First-principles data

cleavage of the Si–O bond by aqueous HF2⁻ in the Si(OSiH3)(OH)2-OH cluster model of SiO2, 3 further explicit waters, etchant at 1 mol/L, associative path by DLPNO-CCSD(T)/CBS//B3LYP-D4 plus ωB97M-V/SMD solvation (remark: this method missed its lab check; the change with temperature is unreliable) -> base-10 logarithm of the per-bond Eyring rate in s⁻¹ at 80 °C and an etchant concentration of 1 mol L⁻¹ 2.9
cleavage of the V–O bond by aqueous OH⁻ in the VO(OH)2-OVO(OH)2 cluster model of V2O5, 3 further explicit waters, etchant at 1 mol/L, hydrolysis by LC-ωPBE-D3(BJ)/SMD//B3LYP-D4 (remark: this method missed its lab check; the change with temperature is unreliable; the metal has fewer neighbors than in many solids, so may react far more easily than its film; the metal may hold too few waters; ωB97M-V's barriers on metals are below measured ones; forms with a further bridge, which can be much lower, were left out) -> base-10 logarithm of the per-bond Eyring rate in s⁻¹ at 80 °C and an etchant concentration of 1 mol L⁻¹ 7.1
the aqueous cleavage of the Si-O bond of Si(CH3)2(OSi(CH3)3)-OSi(CH3)3 by acid hydrolysis with H3O⁺, 3 further explicit waters, etchant at 1 mol/L, direct path with no adduct by r²SCAN-D4/SMD//B3LYP-D4 (remark: this method missed its lab check; the change with temperature is unreliable; the vibrations don't confirm a saddle; probably too high, as the hydronium must stay beside the bond) -> base-10 logarithm of the per-bond Eyring rate in s⁻¹ at 80 °C and an etchant concentration of 1 mol L⁻¹ -2.3, base-10 logarithm of the per-bond Eyring rate in s⁻¹ at 160 °C and an etchant concentration of 1 mol L⁻¹ -1.3
aqueous cleavage of the Ga-O bond of Ga(OH)2(H2O)-OIn(OH)2(H2O) (a cluster model of an oxide of In, Ga, Zn or Sn, such as IGZO or ITO) by F⁻, 3 further explicit waters, etchant at 1 mol/L, a path on which the metal first binds the new group by PBE0-D3(BJ)/SMD//B3LYP-D4 (remark: this method missed its lab check; the change with temperature is unreliable; the metal has fewer neighbors than in many solids, so may react far more easily than its film; the metal may hold too few waters; ωB97M-V's barriers on metals are below measured ones; forms with a further bridge, which can be much lower, were left out) -> base-10 logarithm of the per-bond Eyring rate in s⁻¹ at 80 °C and an etchant concentration of 1 mol L⁻¹ 8.0
the aqueous cleavage of the Y-O bond of Y(OH)2(H2O)-OY(OH)2(H2O) (a cluster model of Y2O3) by HF2⁻, 3 further explicit waters, etchant at 1 mol/L, a path on which the metal first binds the new group by PBE0-D3(BJ)/SMD//B3LYP-D4 (remark: this method missed its lab check; the change with temperature is unreliable; the metal has fewer neighbors than in many solids, so may react far more easily than its film; the metal may hold too few waters; ωB97M-V's barriers on metals are below measured ones; forms with a further bridge, which can be much lower, were left out) -> base-10 logarithm of the per-bond Eyring rate in s⁻¹ at 80 °C and an etchant concentration of 1 mol L⁻¹ 7.3
the aqueous cleavage of the Si-O bond of Si(OH)3-OSi(OH)3 (a cluster model of SiO2) by water, 2 further explicit waters, in pure water, associative path by PBE0-D3(BJ)/SMD//B3LYP-D4 (remark: this method missed its lab check; the change with temperature is unreliable) -> decadic logarithm of the Eyring–Polanyi rate per bond in s⁻¹ at 80 °C in neat water -1.3, decadic logarithm of the Eyring–Polanyi rate per bond in s⁻¹ at 160 °C in neat water -0.7
Si-O bond breaking by H2O, with assistance from H2SO4, in the water-solvated Si(OH)3-OSiH3 cluster model of SiO2, 3 further explicit waters, etchant at 1 mol/L, its parts already together, associative path by r²SCAN-D4/SMD//B3LYP-D4 (remark: this method missed its lab check; the change with temperature is unreliable) -> log10 of the reaction rate per bond in 1/s from the Eyring equation at 80 °C with the preassociated etchant complex at 1 M 0.9, log10 of the reaction rate per bond in 1/s from the Eyring equation at 160 °C with the preassociated etchant complex at 1 M 1.3
H2SO4 attack on a Sn(OH)3-OSn(OH)3 cluster representing SnO2 with Sn–O bond rupture in aqueous medium, 3 further explicit waters, etchant at 1 mol/L, its parts already together, a path on which the metal first binds the new group by r²SCAN-D4/SMD//B3LYP-D4 (remark: this method missed its lab check; the change with temperature is unreliable; the metal has fewer neighbors than in many solids, so may react far more easily than its film; the metal may hold too few waters; ωB97M-V's barriers on metals are below measured ones; forms with a further bridge, which can be much lower, were left out) -> log10 of the reaction rate per bond in 1/s from the Eyring equation at 80 °C with the preassociated etchant complex at 1 M 5.0, log10 of the reaction rate per bond in 1/s from the Eyring equation at 160 °C with the preassociated etchant complex at 1 M 6.6
HF attack on a Si(OSiH3)F2-OSiH3 cluster representing SiO2 with Si–O bond rupture in aqueous medium, 6 further explicit waters, etchant at 1 mol/L, associative path by ωB97M-V/C-PCM//B3LYP-D4 (remark: this method missed its lab check; the change with temperature is unreliable) -> base-10 logarithm of the per-bond Eyring rate in s⁻¹ at 80 °C and an etchant concentration of 1 mol L⁻¹ 1.9
HF attack on a Si(CH3)(NH2)2-NHSiH3 cluster representing SiCN with Si–N bond rupture in aqueous medium, 3 further explicit waters, etchant at 1 mol/L, associative path by LC-ωPBE-D3(BJ)/SMD//B3LYP-D4 (remark: this method missed its lab check; the change with temperature is unreliable; probably overstates the barrier, as another protonated group would leave first; ωB97M-V's Si-N barriers are far below those from measured etch rates) -> base-10 logarithm of the per-bond Eyring rate in s⁻¹ at 80 °C and an etchant concentration of 1 mol L⁻¹ 3.7
cleavage of the Si–O bond by aqueous OH⁻ in the Si(OH)3-OSiH3 cluster model of SiO2, 3 further explicit waters, etchant at 1 mol/L, associative path by LC-ωPBE-D3(BJ)/SMD//B3LYP-D4 (remark: this method missed its lab check; the change with temperature is unreliable) -> base-10 logarithm of the per-bond Eyring rate in s⁻¹ at 80 °C and an etchant concentration of 1 mol L⁻¹ 3.8
aqueous Si–F bond cleavage in Si(OH)F2-F by H2O with the assistance of HF, 3 further explicit waters, etchant at 1 mol/L, associative path by DLPNO-CCSD(T)/CBS//B3LYP-D4 plus ωB97M-V/SMD solvation (remark: this method missed its lab check; the change with temperature is unreliable) -> base-10 logarithm of the per-bond Eyring rate in s⁻¹ at 80 °C and an etchant concentration of 1 mol L⁻¹ 1.9